r²SCAN predicts that the (11-20) surface of RbCoBiCl6 (P312) (10.0 Å film) has a CBM depth below vacuum of 4.82 eV.

r²SCAN gives a neutral Pt vacancy (site 3 of 4) in Nb2Pt9Al (P4/mmm) (24-atom cell) a mean outward NN displacement Δr around the defect of -0.036 Å and a largest atomic shift in the host crystal of 0.065 Å.